Calculated properties

formula; space group; case; method; remark; result
gas-phase dissociation CH2NHMe → CH3NHCH + H; -; parent molecule: methylaminomethyl radical; PBE0-D3(BJ)//ωB97X-D3(BJ); not checked against measurements; BDE(0 K) 3.13 eV
diffusion of the Al vacancy along the coincidence interface of Al-terminated θ-CuAl2(001) with TiN(001); -; matched at 1:4 surface cells, rotated by 0°, TiN strained by 0.3% and 0.3%; DFT (PBEsol); "the same calculation in r2SCAN missed its lab check; an idealized interface"; "migration activation energy E_a,m parallel to [010] 0.54 eV; migration activation energy E_a,m parallel to [-100] 0.54 eV; minimum migration barrier over directions, relative to the bulk value 0.01 eV; migration barrier in the easiest direction minus the bulk's, plus the segregation energy -0.25 eV"
amorphous oxide with a metal composition of In:Ga:Zn = 2:1:1; -; O atom (bonded to 2 In and 1 Ga at 1.86 to 2.16 Å), quenched, defect-free, sample ID 1; LAK on r²SCAN geometries; "such values missed their lab check; a learned potential made the glass"; ¹⁷O quadrupolar coupling constant C_Q 4.60 MHz
clean Si(001)-(2×1) with a top layer of Ge; -; reaction Sb (adatom) + Ge (top layer) → Sb (top layer) + Ge (adatom) (an adatom's exchange into the top layer), 2.36 nm² surface cell; transition-state theory on r²SCAN+rVV10; not checked against measurements; "common logarithm of the reaction rate constant over the barrier (s⁻¹) at T = 400 °C 5.9; common logarithm of the reaction rate constant over the barrier (s⁻¹) at T = 600 °C 7.5; common logarithm of the reaction rate constant over the barrier (s⁻¹) at T = 800 °C 8.5; common logarithm of the reaction rate constant over the barrier (s⁻¹) at T = 1000 °C 9.2"
4H-SiC; #186; substitutional Cr on the Si site (Cr_Si), 4H polytype, charge +1, spin 1/2, on the hexagonal site of Si, about C1 symmetry, nucleus: Cr with 4 C at 1.89 to 1.90 Å, part of the defect and with the most spin; r²SCAN on HSE06 geometries; not checked against measurements; nuclear quadrupole coupling e²qQ/h of ⁵³Cr -21.5 MHz
a Si vacancy near the interface of Si3N4 on Si(001); -; 9.3 Å into the Si from interface 2, at a site bonded to 4 Si; DFT (r2SCAN); "one site in one model; one charge is only metastable; a nearby site is lower; a lower state of another sort isn't counted; the same calculation in HSE06 missed its lab check"; ε(+2/+1) − E_VBM, Si -0.15 eV
O2_ads on tungsten (110); -; -; detailed balance with unit sticking on RPBE//rev-vdW-DF2; "the same calculation in rev-vdW-DF2 missed its lab check on binding energies; some starts fell apart, so it may be short-lived"; "log10 of the desorption rate constant in s⁻¹ at 200 °C 3.9; log10 of the desorption rate constant in s⁻¹ at 300 °C 5.9; log10 of the desorption rate constant in s⁻¹ at 400 °C 7.3"
an O vacancy in a stack of amorphous HfO2 between Ti3AlC(001) electrodes; -; 1.8 Å from the electrode's outer plane at interface 1, at a site bonded to 1 Al + 2 Hf, 7.2×10¹³ per cm²; hybrid DFT (HSE06); "one site in one model; run without spin; not checked against measurements"; "ΔE_f at the gate-electrode Fermi level, O2 molecules as reference 5.46 eV; O scavenging energy with the electrode interior taking up this site's O interstitially (negative = energy gain) 1.24 eV; E_scav(O), this site → pre-existing V_C in the electrode (negative = exothermic) -0.12 eV; energy change on moving this site's O atom to the closer interface (negative if energetically favorable) 0.74 eV"
gas-phase dissociative ionization e⁻ + GaMe2(NEt2) → GaMe2⁺ + NEt2 + 2 e⁻; -; -; B2GP-PLYP-D3(BJ)//ωB97X-D3(BJ); not checked against measurements; reaction threshold energy from thermochemistry at 0 K 9.34 eV
the aqueous conversion of [Ga(C4H5NO2)(OH)(H2O)4]²⁺ (octahedral, singlet, ligand bound by 1 carbonyl O, protonated at amide N) to [Ga(C4H4NO2)(H2O)5]²⁺ (octahedral, singlet, ligand bound by 1 amide N); -; "balanced by liquid water; ligand, in any protonation state: succinimidate"; r²SCAN-D4/SMD//B3LYP-D4 with no outer waters; not checked against measurements; standard free energy change ΔG° at 25 °C -12.1 kJ mol⁻¹
gaseous TiCpCl3⁻; -; doublet, anion of: trichloro(cyclopentadienyl)titanium; ωB97X-D3(BJ); -; ZPVE 2.403 eV
clean TiN(100) slab; -; "Cl atom (bonded to Si, and to Ti of the surface; one of 2 alike) of intact adsorbed SiH2Cl2, coverage 0.86 × 10¹⁴ cm⁻²"; RPBE ΔSCF on r²SCAN+rVV10 geometries; "not checked against measurements; at best metastable, as a reacted form is lower"; ΔE_B(Cl 2p3/2) relative to Si-bonded Cl in SiH2Cl2 gas with the surface's pre-adsorption work function added -3.93 eV
elementary step CH3N* + * → CH3* + N* on C54-TiSi2(111) with Si termination; -; -; rev-vdW-DF2; this method missed its lab check; forward activation barrier from the adsorbed reactant 1.53 eV
gaseous InCl3(thf); -; name: trichloro(tetrahydrofuran)indium; ωB97X-D3(BJ); -; "shortest central atom–ligand distance d(In–Cl) 2.309 Å; maximum In–Cl distance (central atom to ligand) 2.326 Å; distance between In and O 2.207 Å; Cl-In-Cl bond angle (min.) 116 deg; largest Cl–In–Cl bond angle 121 deg; minimum Cl-In-O angle 94 deg"
RhBr3; #12; -; optB88-vdW//rev-vdW-DF2; "not checked against measurements; has imaginary modes"; formation enthalpy (from solid Rh and Br₂ gas) -0.73 eV/atom
bare Ru(0001) vs. a-HfO2 (6.7 OH/nm²); -; initial uptake of dichlorobis(cyclopentadienyl)hafnium with no inhibitor, 10 Pa precursor partial pressure; transition-state theory on r²SCAN+rVV10 (no better than guessing on published processes); "this method missed its lab check on sticking probabilities; first steps on ideal surfaces, not a film's selectivity; one patch of a glass that a learned potential made; this approach missed its lab check on selectivity; uptake on Ru(0001) may be too high"; "log10 of the uptake rate ratio of Ru(0001) to HfO2 at 150 °C 0.0; log10 of the uptake rate ratio of Ru(0001) to HfO2 at 250 °C 0.1; log10 of the uptake rate ratio of Ru(0001) to HfO2 at 350 °C 0.4"